When substitutional Pd at the Si site 0.4 Å below the Sc-terminated ScSi(010) surface (c shortest, b longest axis (c < a < b)) is calculated with RPBE on rescaled rev-vdW-DF2 geometries (remark: the same calculation in rev-vdW-DF2 missed its lab check on pure metals; reference state: run without spin, though it may be magnetic), the energy of the impurity at this site relative to the same kind of site 5.4 Å deep (negative means more stable here) is -0.19 eV.

When Co incorporated on the Ti sublattice (Co_Ti) in titanium disilicide (TiSi2) (Cmcm, no. 63) is calculated with r²SCAN (remark: not checked against measurements), the heat of solution of cobalt (references: bulk Co and bulk Ti) is 2.72 eV.

We ran HSE06-D3(BJ)//r²SCAN+rVV10 on the reaction In* + 3 F* + 2 Hdmae(g) → In vacancy + InF(dmae)2(g) + 2 HF(g) (dmae = 2-dimethylaminoethoxide) at a top In atom (originally bonded to 3 O and 3 F) on fluorinated (111) surface of cubic bixbyite In2O3, 3.4 F atoms/nm² (surface area of 1.78 nm² per cell) (remark: r2SCAN+rVV10 missed its lab check on which materials etch) and found that its net reaction energy per atom removed is 4.91 eV.

We ran HSE06 on r²SCAN geometries on the recoil ejection of SiF from the surface of Si(110), with one H on each top Si atom, then modified (H replaced by F: 9.6 per nm²) (kick along the outward normal to the group SiF as a whole, which has 3 Si-Si bonds to the surface and whose Si lies 1.34 Å below the highest atom, 1.25 nm² cell at 0 K) (remark: the same calculation in r2SCAN missed its lab check on differences between elements' cohesive energies) and found that its frozen-geometry removal energy E_rem of neutral SiF is 6.35 eV.

When a vacancy of Ti in rutile TiO2 (P42/mnm) (net spin 2 μB at charge 0 and 1 μB at charge -1) is calculated with HISS (remark: one charge is never the lowest (negative U); depends on the cell's size), the ΔQ (0/-1) is 5.71 amu^½ Å and the largest atom displacement on changing charge state, 0/-1 is 0.98 Å.

We ran GGA-PBEsol on a single Cl adatom on monolayer h-BN (remark: the same calculation in r2SCAN+rVV10 missed its lab check on barriers) and found that its lowest hopping diffusion barrier is 0.216 eV.

When N on O's site next to N on O's site in hexagonal La2O3 (P-3m1) (charge +3, at a 4-fold site of O, C2h symmetry) is calculated with r²SCAN, the d(N–N) at the defect is 1.177 Å and the net μ_spin is 1 Bohr magnetons.

We ran HSE06 on r²SCAN geometries on an In atom (bonded to 6 O; 3.72 Å from the defect) at an O vacancy (charge 0; the missing O was bonded to 2 In and 2 Ga; nearest metals Ga at 1.7 Å, In at 1.9 Å, Ga at 2.6 Å, In at 2.7 Å and Ga at 3.6 Å) in non-crystalline In–Ga–Zn oxide with [In]:[Ga]:[Zn] = 2:3:1 (remark: such values missed their lab check, which had only other elements; a learned potential made the glass) and found that its ¹¹⁵In quadrupole coupling C_Q (eQV_zz/h) is -316 MHz.

When gaseous ScMe2 (name: dimethylscandium) is calculated with G0W0@ωB97X-D3(BJ)//ωB97X-D3(BJ) (remark: not checked against measurements), the binding energy of occupied level 1 counted down from the HOMO, degenerate levels counted once is 6.1 eV, the binding energy of occupied level 2 counted down from the HOMO, degenerate levels counted once is 8.7 eV, the binding energy of occupied level 3 counted down from the HOMO, degenerate levels counted once is 9.4 eV, the binding energy of occupied level 4 counted down from the HOMO, degenerate levels counted once is 13.2 eV, the binding energy of occupied level 5 counted down from the HOMO, degenerate levels counted once is 21.0 eV and the binding energy of occupied level 6 counted down from the HOMO, degenerate levels counted once is 37.8 eV.

When an H on metal at an O vacancy holding two H (charge 0) in amorphous InGaZnO4 (cooled at 3 K/ps) is calculated with LAK on r²SCAN geometries (remark: such values missed their lab check, which had only other elements; a learned potential made the glass; some sites include a lasting rearrangement of the glass), the ²H C_Q magnitude (mean of 16 sites) is 0.064 MHz, the min. absolute ²H QCC (C_Q, 16 sites) is 0.042 MHz, the ²H C_Q magnitude (max. of 16 sites) is 0.089 MHz, the 1σ dispersion in the magnitude of C_Q (e²qQ/h) for ²H over 16 sites is 0.013 MHz, the size of the quadrupole coupling C_Q of ²H, mean over the 3 sites where it's bonded to 1 In is 0.058 MHz and the site-averaged ²H quadrupolar coupling magnitude abs(C_Q) over 3 sites bonded to 1 In and 1 Zn is 0.062 MHz.

When N on O's site in MgO (Fm-3m) (net spin 0 μB at charge +3 and 1 μB at charge +2) is calculated with r²SCAN (remark: it has rearranged away from the named sites; the spin is unsure; one charge is never the lowest (negative U); one charge would lose its carrier to a band; from an extrapolated curve; such values missed their lab check), the E_rel (q = +3, from the q = +2 geometry) is 1.44 eV.

We ran r²SCAN ΔSCF on C incorporated on the O sublattice complexed with Ga incorporated on the Zr sublattice (C_O–Ga_Zr) in m-zirconium dioxide (charge +1, on the O site with 3 Zr at 2.05 to 2.16 Å, atom: Ga with 1 C at 1.89 Å and 4 O at 1.93 to 2.04 Å, part of the defect) (remark: such values missed their lab check, which had only other elements) and found that its Ga 2p core-level shift with respect to Ga_Zr in the -1 charge state is -0.31 eV, its initial-state contribution to the Ga 2p core-level shift relative to substitutional Ga on the Zr site in charge state -1 is 0.01 eV and its core-hole screening contribution to the Ga 2p binding-energy shift with respect to substitutional Ga_Zr with charge -1 is -0.32 eV.

When a surface Si atom (bonded to O and 2 Ge, and to F of the adsorbate; 0.7 Å below the adsorbate-free surface's top heavy atom) beside reacted SF6 (split into F4S (with no bond to the surface) and 2 × F (on Si)) on Si0.5Ge0.5(100) slab with one Si-bound OH and one Ge-bound H per dimer, alternating between the two sides of the row (at a coverage of 0.82/nm²) is calculated with HSE06 ΔSCF on r²SCAN+rVV10 geometries (remark: its lab check passed, but had no case like this; one random arrangement of the alloy; other products may be lower), the Si 2p3/2 BE (vs. E_vac of the adsorbate-free surface, one-point calibration to experiment) is 105.81 eV and the ΔEB(Si 2p3/2) relative to the substrate line is 2.07 eV.

When the insertion InF3(g) + SiHCl(g) → In(SiHClF)F2(g) is calculated with collision theory for hard spheres 5 Å across (remark: not checked against measurements; no saddle was found, and the real rate may be far lower; may be far slower at low pressure), the log10 of an upper limit on the rate constant (cm³ molecule⁻¹ s⁻¹) at 100 °C in the high-pressure limit is -9.5, the log10 of an upper limit on the rate constant (cm³ molecule⁻¹ s⁻¹) at 200 °C in the high-pressure limit is -9.4, the log10 of an upper limit on the rate constant (cm³ molecule⁻¹ s⁻¹) at 300 °C in the high-pressure limit is -9.4 and the log10 of an upper limit on the rate constant (cm³ molecule⁻¹ s⁻¹) at 400 °C in the high-pressure limit is -9.4.

When an O vacancy near the interface of amorphous SiO2 on β-Ga2O3(-201) (5.7 Å into the amorphous SiO2 from interface 1, at a site bonded to 2 Si, Fermi level at the VBM of β-Ga2O3, against O2 molecules) is calculated with r²SCAN (remark: one site in one model; not checked against measurements), the ΔHf (q = +1) is 5.50 eV and the ΔHf (q = 0) is 5.63 eV.

We ran RPBE//rev-vdW-DF2 on CH3OH* → CH2OH* + H* on Ir(211) at a MeCp precoverage of 1.6 nm⁻² (in-plane cell area 1.82 nm²) (remark: not checked against measurements) and found that its reaction energy with each species adsorbed separately is -0.67 eV.

When a Ga-on-As antisite defect complexed with N incorporated on the As sublattice (Ga_As–N_As) in ZB gallium(III) arsenide (charge 0, spin 1, about Cs symmetry, nucleus: As with 4 Ga at 2.45 to 2.47 Å, 4.02 Å from the atom with the most spin, mean of 2 alike, the higher in isotropic coupling's size of 2 such) is calculated with HSE (remark: the ground state is unsure; the isotropic part lacks core polarization; in a test radical the isotropic part was over 25% off the all-electron value), the A_iso(⁷⁵As) is 23.5 MHz and the ⁷⁵As dipolar hyperfine coupling A_dip (A∥ = A_iso + 2A_dip) is 9.08 MHz.

When a Ga atom (with a share of the trapped electrons; neighbours O at 1.83, 1.83 and 1.96 Å; nearest metal In at 2.63 Å; 1.67 Å from the defect) at an O vacancy with one H 3.9 Å away (charge -1; as H on metal; the missing O was bonded to 1 In and 2 Ga; the metals nearest to the vacant site are In at 1.4 Å, Ga at 1.7 Å, Zn at 2.2 Å, Ga at 2.8 Å and Zn at 3.6 Å) in non-crystalline In–Ga–Zn oxide with [In]:[Ga]:[Zn] = 1:2:1 is calculated with HSE06 ΔSCF on r²SCAN geometries (remark: not checked against measurements; a learned potential made the glass; metals trap two of the electrons, and in HSE06 such forms are almost never as stable as charge +1; without the cell's charged background, about 0.2 eV higher per unit of positive charge), the EB(Ga 2p) − ⟨EB(Ga 2p, defect-free film)⟩ is -0.52 eV.

When an O atom (bonded to 3 In and 1 Ga at 1.90 to 2.39 Å) in amorphous In-Ga-O with In:Ga = 2:1 (defect-free, melt-quenched sample 8) is calculated with r²SCAN with semicore states (remark: such values missed their lab check; a learned potential made the glass), the nuclear quadrupole coupling constant C_Q of ¹⁷O is -3.40 MHz.

We ran PBE0-D3(BJ)/SMD//B3LYP-D4 on the reaction of H3O⁺(aq) with the InAs model cluster In(OH)2(H2O)-AsH2 that hydrolyzes the In–As bond (etchant 1 mol dm⁻³, 1 additional explicit solvent water, hydrolytic cleavage) (remark: this method missed its lab check; in ωB97M-V/SMD it lies below a neighboring minimum, so is no barrier from that side; includes the metal's uptake of water; the metal may hold too few waters; with so few waters the separated reactants lie too high, so the etchant seems too reactive) and found that its Gibbs free energy of TS2 (In–As bond cleavage) relative to the separated reactants at 25 °C is 21.3 kJ mol⁻¹.

We ran r²SCAN on Sc incorporated on the Al sublattice complexed with Ti incorporated on the Al sublattice (Sc_Al–Ti_Al) in 2H-aluminum nitride (most stable geometry for each charge state) (remark: not checked against measurements) and found that its minimum principal component of the elastic dipole tensor, charge state -1, Fermi level at the valence band maximum (positive for expansion) is 2.5 eV, its intermediate principal value of the force dipole tensor (elastic dipole, positive for dilation of the crystal) in the -1 charge state, EF at the valence band top is 25.6 eV and its highest principal component of the elastic dipole tensor, P_max (charge state -1, Fermi level at the valence band maximum, positive for expansion of the host) is 26.4 eV.

We ran rev-vdW-DF2//r²SCAN+rVV10 on the reaction H2S(g) → S(surface) + H2(g) on S-covered Rh(111) at a coverage of 1.3 S atoms/nm², starting from the clean surface (surface area of 0.75 nm² per cell) (remark: r2SCAN+rVV10 missed its lab check; r2SCAN+rVV10's magnetism here may be an artefact) and found that its avg. reaction energy, zero to current coverage is -2.39 eV.

We ran r²SCAN on As incorporated on the N sublattice complexed with interstitial N (As_N–N_i) in α-gallium(III) nitride (μ_tot(q = +3) = 0 μB, μ_tot(q = +2) = 1 μB) (remark: it has rearranged away from the named sites; one charge is never the lowest (negative U); from an extrapolated curve; such values missed their lab check) and found that its E_rel (q = +2, from the q = +3 geometry) is 1.71 eV.

We ran rev-vdW-DF2 on the band of the symmetric Pt-O stretch of O bonded to three Pt (mixed with the Pt-O stretch of O bonded to Pt and Ru; one mode per cell) at the reacting site after the step RuO4 → RuO3* + O* on bare Pt(111) (1.1 nm² cell) (remark: the product may have lower forms) and found that its d_avg of the bonds involved in the stretching mode is 2.045 Å.

When the 13 O atoms (those within 4 Å of the defect) at an O vacancy holding one H (charge +1; as H on metal; the missing O was bonded to 3 Ga; nearest metals Ga at 1.7 Å, Ga at 2.7 Å, Ga at 2.8 Å, Ga at 3.1 Å and Ga at 3.4 Å) in amorphous Ga-Zn-O with Ga:Zn = 5:1 is calculated with r²SCAN (remark: not checked against measurements; a learned potential made the glass; without the cell's charged background, about 0.2 eV higher per unit of positive charge), the initial-state ⟨EB(defect) − EB(no defect)⟩ for the O 1s level of the same atoms is -0.05 eV.

When an O atom (bonded to H and C, and to Zn of the surface; donating an H bond to S) of intact adsorbed MeOH on bare zinc-blende ZnS(110) (at a coverage of 0.82/nm²) is calculated with HSE06 ΔSCF on r²SCAN+rVV10 geometries (remark: not checked against measurements), the O 1s core-level shift relative to O bonded to H and C in gas-phase methanol is -0.26 eV.

We ran DD-r²SCAN on an O vacancy defect complexed with H at an interstitial site (v_O–H_i) in alpha-quartz silicon dioxide (P3221, no. 154) (M_tot = 1 μ_B at q = 0, M_tot = 0 μ_B at q = -1, metastable state at q = 0) (remark: one charge is never the lowest (negative U); other motions may carry the capture; the carrier moves to other atoms on the way, and a lower barrier may exist; one vibration describes it poorly; such barriers missed their lab check, and real ones can be far lower) and found that its Marcus barrier for hole capture in charge state -1 is 1.91 eV.

When hafnium monocarbide (HfC) (Fm-3m, no. 225) (under [110] uniaxial tensile stress) is calculated with RPBE (remark: past the first instability in r2SCAN), the σ_true (tension, ε = 17.5%) is 46.5 GPa, the σ_true (tension, ε = 20%) is 49.3 GPa, the σ_true (tension, ε = 22.5%) is 51.3 GPa, the σ_true (tension, ε = 25%) is 52.3 GPa, the σ_true (tension, ε = 27.5%) is 52.8 GPa and the σ_true (tension, ε = 30%) is 52.7 GPa.

We ran r²SCAN on heavily Bi-doped Si3Ge (P-4m2) with 3.12% substitution on the Ge sublattice (3.8×10²⁰ cm⁻³) (neutral dopants arranged periodically in an ordered alloy, cell fixed to the undoped r2SCAN cell) (remark: not checked against measurements; rough, as the carriers share unlike valleys) and found that its average linear lattice expansion if the cell were free to relax is 0.149 %, its c-axis lattice strain upon cell relaxation is 0.242 %, its relative linear expansion perpendicular to c expected on cell optimization is 0.103 %, its lattice strain Δa/a0 normalised by the number of dopant atoms per unit volume is 3.96 Å³ and its calculated Eg(strained) − Eg(unstrained) for the dopant-induced lattice strain alone is 0.003 eV.

We ran r²SCAN+rVV10//rev-vdW-DF2 on Mo(PF3)3* → Mo(PF3)2* + PF3* on the Mo/N-terminated β-Mo2N(001) surface (remark: this method puts whole depositions too far uphill) and found that its reaction energy with each species adsorbed separately is -0.21 eV.

When an O vacancy with 2 N in place of 2 O beside it (charge +2; 0.6 Å into the amorphous In2O3 from the interface; nearest its centre are Hf at 1.5 Å, N at 1.9 Å and N at 1.9 Å) in a stack of all-amorphous HfO2-on-In2O3 stack is calculated with PBEsol on HSE06 geometries (remark: atoms' shifts narrowly missed their lab check; one small model of the interface; includes a wider rearrangement of the stack), the initial-state O 1s BE with the defect minus that without it, for one atom 3.5 Å from the defect center is 0.27 eV, the defect-induced O 1s BE shift without final-state effects (one atom 3.7 Å from the defect center, lower signed value of the 2 site types there) is 0.00 eV, the defect-induced O 1s core-level binding energy shift (initial-state approximation, single atom at 3.7 Å from the defect centre, higher-valued of 2 groups there) is 0.61 eV, the initial-state In 3d BE with the defect minus that without it, for one atom 3.9 Å from the defect center is -0.13 eV, the initial-state O 1s BE with the defect minus that without it, for one atom 4.1 Å from the defect center is 0.23 eV and the initial-state Hf 4f BE with the defect minus that without it, for one atom 4.1 Å from the defect center is 0.21 eV.

We ran rev-vdW-DF2 on the splitting of surface-bound SiH4 into surface-bound SiH3 and H on the Ni/Si-terminated (111) face of NiSi already carrying 6.9 adsorbed chlorine atoms per square nanometer (in-plane cell area 1.16 nm²) (remark: not checked against measurements; the layer rearranges into a higher form than its reference, and a lower one may exist) and found that its reaction energy with each species adsorbed separately is -0.14 eV.